First-principles data

* tetragonal rutile tin(IV) oxide: MACE-MPA-0 (machine-learned potential) lowest optical phonon at the zone centre (negative if imaginary) 112.4 cm⁻¹